We ran hybrid DFT (HSE06) on a Ge dangling bond with mixed back-bonding (two Si, one Ge) near SiO2-covered relaxed Si0.5Ge0.5(001) (0.5 Å into the Si0.5Ge0.5 from interface 2) (remark: one site in one model; this method failed its lab check on Si and SiC) and found that its effective electron correlation energy, U_eff, of the defect in charge state 0 is 0.62 eV.
When N_O in low-density a-InGaZnO4 (4.75 g/cm³) (at an O site originally bonded to Ga at 1.82 Å, In at 2.06 Å, In at 2.11 Å) is calculated with hybrid DFT (HSE06) (remark: a learned potential made the glass; not checked against measurements, and a related check on crystals missed; a single hole may be bound too weakly; one site in one model), the effective correlation energy U_eff is 0.52 eV.
When O_i near the a-Al2O3/a-InGa3Zn2O8 interface (0.9 Å into the amorphous InGa3Zn2O8 from interface 2, bonded to 1 Al + 1 In + 1 O at charge +2, bonded to 1 Ga + 1 In + 1 Zn at charge -2) is calculated with HISS (remark: one site in one model; includes a wider rearrangement of the stack; the defect moves or rebonds away from this site; not converged with the cell's size; its depth differs with its charge; the same calculation in HSE06 missed its lab check), the effective electron correlation energy, U_eff, of the defect in charge state 0 is 1.93 eV and the effective electron correlation energy, U_eff, of the defect in charge state -1 is -1.54 eV.
When an extra hydrogen atom in an interstitial position near the (001) Si/SiO2 boundary (atomistic model 3) (8.3 Å into the Si from interface 1, bonded to 2 Si at charge +1, bonded to 1 Si at charge -1) is calculated with hybrid DFT (HSE06) (remark: one site in one model; this method missed its lab check), the effective electron correlation energy, U_eff, of the defect in charge state 0 is -0.21 eV.
When a single N-for-O substitution in an amorphous oxide with cation composition In:Ga:Zn = 10:1:1 (at an O site originally bonded to In at 2.11 Å, In at 2.18 Å, In at 2.20 Å, In at 2.44 Å) is calculated with HISS (remark: a learned potential made the glass; not checked against measurements, and a related check on crystals missed; a single hole may be bound too weakly; one site in one model), the effective correlation energy U_eff is -0.26 eV.
When Ga vacancy near the pseudomorphic Al0.5Ga0.5N/GaN(0001) interface (6.0 Å into the Al0.5Ga0.5N from interface 2, the N face, (000-1), of GaN against Al0.5Ga0.5N, at a site bonded to 4 N) is calculated with DFT (r2SCAN) (remark: one site in one model; the defect moves or rebonds away from this site; a broken-symmetry spin state; the same calculation in HSE06 missed its lab check), the effective electron correlation energy, U_eff, of the defect in charge state +2 is -1.02 eV and the effective electron correlation energy, U_eff, of the defect in charge state +1 is 0.62 eV.
When a peroxide defect formed by hole self-trapping (charge state +2) in amorphous In-Ga-Zn-O (In:Ga:Zn = 4:1:1) (on atoms within a few Å of an O site at the top of the valence band, originally bonded to Zn at 2.01 Å, Zn at 2.02 Å, In at 2.13 Å, In at 2.27 Å) is calculated with DFT (r2SCAN) (remark: a learned potential made the glass; not checked against measurements, and a related check on crystals missed; a single hole may be bound too weakly; one site in one model; the holes would rather be in the valence band), the effective correlation energy U_eff is -0.43 eV.
We ran DFT (r2SCAN) on an N vacancy near the interface of Al2O3 on GaN(0001) (1.5 Å into the GaN from interface 1, the Ga face, (0001), of GaN against Al2O3, at a site bonded to 4 Ga) (remark: one site in one model; the defect moves or rebonds away from this site; includes a wider rearrangement of the stack; the same calculation in HSE06 missed its lab check) and found that its effective electron correlation energy, U_eff, of the defect in charge state +1 is 2.80 eV and its effective electron correlation energy, U_eff, of the defect in charge state 0 is -1.04 eV.
When a near-interface Si dangling bond with two Si and one Ge back-bonds in the HfO2/SiO2/Si-strained Si0.75Ge0.25(001) stack (0.5 Å into the Si0.75Ge0.25 from interface 1, the upper (001) face of Si0.75Ge0.25 against SiO2) is calculated with TASK (remark: one site in one model; the same calculation in HSE06 failed its lab check on Si and SiC), the effective electron correlation energy, U_eff, of the defect in charge state 0 is 0.76 eV.
When oxygen vacancy (V_O) close to the interface between amorphous Al2O3 and amorphous InGaZn4O7 (3.7 Å into the amorphous InGaZn4O7 from interface 1, at a site bonded to 1 In + 3 Zn) is calculated with DFT (r2SCAN) (remark: one site in one model; not converged with the cell's size; a lower structure may be missing; the same calculation in HSE06 missed its lab check), the effective electron correlation energy, U_eff, of the defect in charge state +1 is -0.57 eV.
When an interstitial O2 molecule in 4:2:3 amorphous In-Ga-Zn oxide (ratio In:Ga:Zn) (at a site beside a void where it rests at charge 0 as a triplet O2 molecule, with O bonded to no metal, and O bonded to In at 2.59 Å) is calculated with HISS (remark: a learned potential made the glass; not checked against measurements, and a related check on crystals missed; one site in one model; includes a lasting rearrangement of the glass), the effective correlation energy U_eff is 0.87 eV.
We ran hybrid DFT (HSE06) on a single N-for-O substitution in an amorphous oxide with cation composition In:Ga:Zn = 3:1:1 (at an O site originally bonded to Zn at 2.00 Å, Zn at 2.06 Å, In at 2.12 Å, In at 2.21 Å) (remark: a learned potential made the glass; not checked against measurements, and a related check on crystals missed; a single hole may be bound too weakly; one site in one model) and found that its effective correlation energy U_eff is -0.26 eV.
When a Si vacancy near the interface of SiO2 on 4H-SiC(11-20) (6.8 Å into the 4H-SiC from interface 2, at a site bonded to 4 C) is calculated with hybrid DFT (HSE06) (remark: one site in one model; this method missed its lab check), the effective electron correlation energy, U_eff, of the defect in charge state -2 is 0.31 eV and the effective electron correlation energy, U_eff, of the defect in charge state -3 is 0.49 eV.
We ran hybrid DFT (HSE06) on N on O's site in amorphous In-Ga-Zn oxide (In:Ga:Zn = 5:1:3) (at an O site originally bonded to Zn at 2.10 Å, In at 2.10 Å, In at 2.12 Å, In at 2.33 Å) (remark: a learned potential made the glass; not checked against measurements, and a related check on crystals missed; a single hole may be bound too weakly; one site in one model) and found that its effective correlation energy U_eff is -0.05 eV.
When O at an interstitial site in amorphous In-Ga-Zn oxide (In:Ga:Zn = 2:1:2 at. ratio) (at a site where it rests at charge 0 as a peroxide ion, with O bonded to Zn at 1.94 Å, Zn at 1.95 Å, and O bonded to Ga at 1.90 Å, Zn at 2.10 Å) is calculated with DD-PBE0 (remark: a learned potential made the glass; not checked against measurements, and a related check on crystals missed; a single hole may be bound too weakly; one site in one model), the effective correlation energy U_eff is -1.28 eV.
We ran DFT (r2SCAN) on an In dangling bond (backed by two P and one O) near the interface of Al2O3 on In-terminated InP(001) (0.4 Å into the InP from interface 1, the upper cation-terminated (001) face of InP against Al2O3) (remark: one site in one model; includes a wider rearrangement of the stack; the same calculation in HSE06 failed its lab check on Si and SiC) and found that its effective electron correlation energy, U_eff, of the defect in charge state 0 is 0.18 eV.
We ran DFT (r2SCAN) on an O vacancy near the interface of Al2O3 on Al0.25Ga0.75N(0001) (0.8 Å into the amorphous Al2O3 from interface 1, the Ga face, (0001), of Al0.25Ga0.75N against Al2O3, at a site bonded to 2 Al + 1 Ga) (remark: one site in one model; a nearby site is lower; a lower state of another sort isn't counted; a lower structure may be missing; the same calculation in HSE06 missed its lab check) and found that its effective electron correlation energy, U_eff, of the defect in charge state +1 is -0.02 eV.
We ran HSE06 (relaxed in HSE06) on an interstitial O2 molecule in 1:3:2 amorphous In-Ga-Zn oxide (ratio In:Ga:Zn) (at a site beside a void where it rests at charge 0 as a triplet O2 molecule, with O bonded to no metal, and O bonded to no metal) (remark: a learned potential made the glass; not checked against measurements, and a related check on crystals missed; one site in one model) and found that its effective correlation energy U_eff is 0.20 eV.
We ran DFT (r2SCAN) on holes self-trapped as a peroxide in the +2 charge state in amorphous indium gallium oxide (In:Ga atomic ratio 1:5) (on atoms within a few Å of an O site at the top of the valence band, originally bonded to Ga at 1.86 Å, In at 2.03 Å, In at 2.13 Å) (remark: a learned potential made the glass; not checked against measurements, and a related check on crystals missed; a single hole may be bound too weakly; one site in one model) and found that its effective correlation energy U_eff is -0.39 eV.
We ran HISS on nitrogen substituting for oxygen in amorphous gallium zinc oxide with Ga:Zn = 1:2 (at an O site originally bonded to Ga at 1.86 Å, Ga at 1.87 Å, Zn at 2.00 Å) (remark: a learned potential made the glass; not checked against measurements, and a related check on crystals missed; a single hole may be bound too weakly; one site in one model) and found that its effective correlation energy U_eff is 0.11 eV.
When an interstitial O2 molecule in 3:2:1 amorphous In-Ga-Zn oxide (ratio In:Ga:Zn) (at a site beside a void where it rests at charge 0 as a triplet O2 molecule, with O bonded to no metal, and O bonded to no metal) is calculated with HSE06 (relaxed in HSE06) (remark: a learned potential made the glass; not checked against measurements, and a related check on crystals missed; one site in one model; includes a lasting rearrangement of the glass), the effective correlation energy U_eff is -0.51 eV.
When an O vacancy near the interface of Hf0.5Zr0.5O2/SiO2 on the Si(001) substrate (0.9 Å into the amorphous Hf0.5Zr0.5O2 from interface 3, the second interface of SiO2 with Hf0.5Zr0.5O2, at a site bonded to 1 Si + 2 Zr) is calculated with HISS (remark: one site in one model; the same calculation in HSE06 missed its lab check), the effective electron correlation energy, U_eff, of the defect in charge state 0 is 1.63 eV.
We ran HSE06 (relaxed in HSE06) on O at an interstitial site in amorphous In-Ga-Zn oxide (In:Ga:Zn = 1:1:4 at. ratio) (at a site where it rests at charge 0 as a peroxide ion, with O bonded to Ga at 1.87 Å, Zn at 2.01 Å, and O bonded to In at 2.10 Å, Ga at 2.16 Å) (remark: a learned potential made the glass; not checked against measurements, and a related check on crystals missed; one site in one model; includes a lasting rearrangement of the glass) and found that its effective correlation energy U_eff is -0.37 eV.
We ran DFT (r2SCAN) on a silicon dangling bond with two silicon back bonds and one oxygen back bond near the interface of lanthanum-doped HfO2 on SiO2/Si(001) (0.4 Å into the Si from interface 4, the lower (001) face of Si against SiO2) (remark: one site in one model; the same calculation in HSE06 failed its lab check) and found that its effective electron correlation energy, U_eff, of the defect in charge state 0 is 0.90 eV.
We ran HISS on a vacant O site near the interface of orthorhombic-phase Hf0.5Zr0.5O2(100) on amorphous SiO2 (5.8 Å into the amorphous SiO2 from interface 2, at a site bonded to 2 Si) (remark: one site in one model; the same calculation in HSE06 missed its lab check) and found that its effective electron correlation energy, U_eff, of the defect in charge state +1 is -0.37 eV.
When an O dangling bond (backed by one Hf) near the interface of amorphous HfO2 on monolayer WS2 (2.0 Å into the amorphous HfO2 from interface 1) is calculated with r2SCAN+rVV10 (remark: one site in one model; the same calculation in HSE06 missed its lab check), the effective electron correlation energy, U_eff, of the defect in charge state 0 is 0.32 eV.
We ran TASK on an O vacancy near the interface of Al2O3 on cation-terminated In0.5Ga0.5As(001) (5.8 Å into the amorphous Al2O3 from interface 2, the lower cation-terminated (001) face of In0.5Ga0.5As against Al2O3, at a site bonded to 3 Al) (remark: one site in one model; a nearby site is lower; a lower state of another sort isn't counted; not converged with the cell's size; a lower structure may be missing; the same calculation in HSE06 missed its lab check) and found that its effective electron correlation energy, U_eff, of the defect in charge state +1 is 0.43 eV.
When near-interfacial V_O in model 2 of an amorphous SiO2/InGaZnO4 bilayer, both layers amorphous (5.5 Å into the amorphous InGaZnO4 from interface 2, at a site bonded to 3 Ga + 1 In) is calculated with DFT (r2SCAN) (remark: one site in one model; not converged with the cell's size; a lower structure may be missing; the same calculation in HSE06 missed its lab check), the effective electron correlation energy, U_eff, of the defect in charge state +1 is -0.90 eV.
We ran hybrid DFT (HSE06) on H interstitial near the Si4O5N2–Si(001) interface (0.5 Å into the amorphous Si4O5N2 from interface 1, bonded to 1 Si at charge +1, bonded to 1 Si at charge -1) (remark: one site in one model; includes a wider rearrangement of the stack; a lower state of another sort isn't counted; the H stays a proton, with its electrons on the stack's own atoms; not converged with the cell's size; this method missed its lab check) and found that its effective electron correlation energy, U_eff, of the defect in charge state 0 is -1.29 eV.
When interstitial H near the interface of Si3N4 on Si(001) (0.5 Å into the Si from interface 1, bonded to 1 N at charge +1, bonded to 2 Si at charge -1) is calculated with TASK (remark: one site in one model; the H stays a proton, with its electrons on the stack's own atoms; the same calculation in HSE06 missed its lab check), the effective electron correlation energy, U_eff, of the defect in charge state 0 is -1.03 eV.
When a single N-for-O substitution in an amorphous oxide with cation composition In:Ga:Zn = 2:2:1 (at an O site originally bonded to Ga at 1.83 Å, Ga at 1.87 Å, In at 2.19 Å) is calculated with DD-PBE0 (remark: a learned potential made the glass; not checked against measurements, and a related check on crystals missed; a single hole may be bound too weakly; one site in one model), the effective correlation energy U_eff is 0.22 eV.
When near-interface V_Ge in a SiO2/Si0.75Ge0.25(001) stack (Si0.75Ge0.25 strained to the Si lattice) (0.5 Å into the Si0.75Ge0.25 from interface 1, at a site bonded to 1 Ge + 3 Si) is calculated with DFT (r2SCAN) (remark: one site in one model; includes a wider rearrangement of the stack; a lower state of another sort isn't counted; the same calculation in HSE06 missed its lab check), the effective electron correlation energy, U_eff, of the defect in charge state -1 is 0.12 eV.